* AlMgSc [Imma]: MS2 average DOS within approximately ±0.2 eV of the Fermi level 0.869 states/eV per atom
* ZrScPSe [R3m]: SCAN+rVV10 average DOS within approximately ±0.2 eV of the Fermi level 0.279 states/eV per atom, ⟨vF⟩ 3.355 10⁵ m/s
* ordered Sc2In0.5Ga0.5N [P-6m2]: DFT-LDA average DOS within approximately ±0.2 eV of the Fermi level 0.531 states/eV per atom
* MnAu2 [I4/mmm]: DFT-LDA average DOS within approximately ±0.2 eV of the Fermi level 0.334 states/eV per atom, ⟨vF⟩ 7.260 10⁵ m/s, spin polarisation near the Fermi level -6.85 %, max. atomic spin moment ms 3.572 Bohr magnetons; vs experiment: ordered moment 3 μB (CaC2 type, for Mn)